DFT results

We ran DD-RSH-CAM on LiZrRhPb (F-43m) and found that its calculated band-gap energy is 1.4 eV.
When Hg<sub>3</sub>SnSe<sub>2</sub>Te<sub>2</sub> (P4/mmm) is calculated with LAK, the calculated band-gap energy is 0.0 eV.
When InGa3As2Sb2 (Pmm2) is calculated with r2SCAN meta-GGA, the average volume per atom is 27 Å³ per atom.
We ran HSE06 hybrid DFT on HfZrVSe<sub>6</sub> (P3m1) and found that its highest spin moment of any atom is 2.029 Bohr magnetons.
We ran r2SCAN meta-GGA on V<sub>2</sub>Re<sub>2</sub>C<sub>3</sub> (C2/m) and found that its mean distance between the rhenium site and the 4 closest atoms is 2.121 Å.
When Pt<sub>6</sub>FeIr (P-3m1) is calculated with DFT (PBEsol), the average DOS within approximately ±0.4 eV of the Fermi level is 1.307 states/eV per atom, the spin polarisation of the electronic states near the Fermi level is -9.78 % and the highest spin moment of any atom is 3.204 Bohr magnetons.
When PbTi3O7 (P21/m) (-2% uniaxial strain along [100]) is calculated with PET-MAD-S 1.6 (machine-learned potential), the total energy per atom referenced to zero strain is 2.610 meV atom⁻¹ and the tension-positive uniaxial stress is -3.460 GPa.
When TiFe<sub>2</sub>Ge (Fm-3m) (constrained to the HfFe<sub>2</sub>Ge lattice) is calculated with DFT-LDA (remark: doubtful: differences from other cells or methods may come from unequal k-meshes, smearings or other settings), the bulk modulus K is 157 GPa.
When V<sub>3</sub>Mo<sub>5</sub> (P4/mmm) is calculated with PBEsol+SOC, the average DOS within approximately ±0.2 eV of the Fermi level is 0.592 states/eV per atom.
We ran r2SCAN meta-GGA on La<sub>2</sub>IrIn<sub>8</sub> (P4/mmm) (-2% axial strain in the [110] direction) and found that its mean transverse normal strain is 0.558 %.
We ran MACE-MPA-0 (machine-learned potential) on kiddcreekite (Cu<sub>6</sub>SnWS<sub>8</sub>) and found that its bulk modulus K is 55 GPa.
We ran HSE06 hybrid DFT on V2CrIr9 (P4/mmm) and found that its average volume per atom is 14 Å³ per atom.
We ran WC on K<sub>2</sub>TeBrCl<sub>5</sub> (I4mm) and found that its calculated band-gap energy is 2.3 eV.
We ran r2SCAN meta-GGA on Hf2N2Se (P63/mmc) and found that its E<sub>f</sub> is -2.0 eV/atom.
We ran r2SCAN meta-GGA on NaVS<sub>2</sub> (R3m) (remark: not the ground state) and found that its magnetic moment is 0.5 μB per atom.
When ScS<sub>2</sub> (C2/m) is calculated with HSE06 hybrid DFT, the mean distance between the scandium site and the 7 closest atoms is 2.653 Å.